Computed values

* zinc blende Al0.75Sc0.25N co-doped with 2.08% Zn and 2.08% Zr on the cation sites, stress-free, one quasi-random Al34Sc12ZrZnN48 cell: r2SCAN+rVV10 mean atomic charge of Al from Bader analysis 2.48 e, mean atomic charge of Sc from Bader analysis 1.87 e, mean atomic charge of Zn from Bader analysis 1.04 e, mean atomic charge of Zr from Bader analysis 2.27 e, mean atomic charge of N from Bader analysis -2.29 e